Computed values

## Janus SnSeS (P3m1), (11-20) surface
r2SCAN+rVV10 results
surface energy per unit area: 0.60 J m-2

## ordered ZnTe$_{0.2}$Se$_{0.8}$ (R3m), (11$\bar{2}$0) surface plane
r2SCAN+rVV10 results
surface energy per unit area: 0.48 J m-2

## HoPt₅Si(001) slab (P4/mmm)
r2SCAN results
surface energy per unit area: 1.86 J m-2

## double perovskite Ba2YSbO6 (Fm-3m), (111) surface
r2SCAN results
surface energy per unit area: 1.68 J m-2

## Co$_{10}$FeB$_{3}$ (Fm$\bar{3}$m), (111) surface plane
r2SCAN results
surface energy per unit area: 2.44 J m-2

## Al$_{16}$Fe$_{7}$Ti$_{6}$ (Fm$\bar{3}$m), (331) surface plane
r2SCAN results
surface energy per unit area: 1.96 J m-2

## Co$_{4}$ScGe$_{6}$ (I$\bar{4}$2m), (111) surface plane, no spin
r2SCAN results
surface energy per unit area: 1.41 J m-2

## o-triiron boride, (110) surface plane
r2SCAN results
surface energy per unit area: 2.65 J m-2

## AgAlSnSe4 (I-4), (100) surface
r2SCAN+rVV10 results
surface energy per unit area: 0.68 J m-2

## Cs$_{2}$SiS$_{3}$ (C2/m), (110) surface plane
r2SCAN results
surface energy per unit area: 0.19 J m-2

## GaHf$_{4}$N$_{2}$ (Cmcm), (130) surface plane
r2SCAN results
surface energy per unit area: 1.73 J m-2

## FeSb$_{2}$O$_{6}$ (P4$_{2}$/mnm), (112) surface plane
r2SCAN results
surface energy per unit area: 0.92 J m-2

## Sr2AuSb (Fm-3m), (331) surface
r2SCAN+rVV10 results
surface energy per unit area: 0.70 J m-2

## SnZnAsP (I2$_{1}$2$_{1}$2$_{1}$), (101) surface plane
r2SCAN+rVV10 results
surface energy per unit area: 0.85 J m-2

## Ir$_{2}$LaO$_{6}$ (P$\bar{3}$1m), (10$\bar{1}$2) surface plane
r2SCAN results
remark: perhaps lowered by a distortion
surface energy per unit area: 1.21 J m-2

## NiFe$_{3}$Si (P2$_{1}$3), (201) surface plane
r2SCAN results
surface energy per unit area: 2.30 J m-2

## magnesium carbodiimide (R$\bar{3}$m), (01$\bar{1}$2) surface plane
r2SCAN+rVV10 results
surface energy per unit area: 0.69 J m-2

## Bi14O16(SO2)(SO4)4 (C2), (20-1) surface
r2SCAN+rVV10 results
surface energy per unit area: 0.51 J m-2

## Co$_{10}$Ge$_{3}$O$_{16}$ (R$\bar{3}$m), (11$\bar{2}$0) surface plane
r2SCAN results
remark: may be polar
surface energy per unit area: 1.31 J m-2

## B-type yttrium sesquioxide, (401) surface plane
r2SCAN results
surface energy per unit area: 1.07 J m-2
lab value: Y2O3 (monoclinic, C2/m): mean surface energy = 2.78 J/m² (surface enthalpy)

## CrNbGe (P$\bar{6}$2m), (11$\bar{2}$2) surface plane
r2SCAN results
surface energy per unit area: 2.11 J m-2

## spinel Rh$_{2}$MnO$_{4}$, (311) surface plane
r2SCAN+U results
remark: may be polar
surface energy per unit area: 1.75 J m-2

## TaZrP (Pnma), (102) surface plane
r2SCAN+rVV10 results
surface energy per unit area: 2.60 J m-2

## BaSrMgAs2 (Cmc21), (001) surface
r2SCAN+rVV10 results
remark: may be polar
surface energy per unit area: 0.82 J m-2

## Sb$_{3}$Te$_{2}$Se (P$\bar{3}$m1), (0001) surface plane
r2SCAN+rVV10 results
surface energy per unit area: 0.16 J m-2

## Cu$_{6}$I$_{5}$Br (Cm), (101) surface plane
r2SCAN+rVV10 results
surface energy per unit area: 0.25 J m-2

## Pb$_{2}$Na$_{13}$ (P$\bar{1}$), (131) surface plane
r2SCAN results
surface energy per unit area: 0.26 J m-2

## Au$_{4}$NaF$_{5}$ (I4/m), (332) surface plane
r2SCAN+rVV10 results
remark: perhaps lowered by a distortion
surface energy per unit area: 0.37 J m-2

## ZnSc$_{4}$S$_{2}$ (Cmcm), (023) surface plane
r2SCAN results
surface energy per unit area: 1.15 J m-2

## FeMn$_{3}$Si$_{4}$ (R3), (10$\bar{1}$1) surface plane
r2SCAN results
surface energy per unit area: 1.83 J m-2

## NaTlS3 (Cm), (010) surface
r2SCAN+rVV10 results
surface energy per unit area: 0.40 J m-2

## Ti2NbSi (P42/n), (100) surface
r2SCAN results
surface energy per unit area: 2.38 J m-2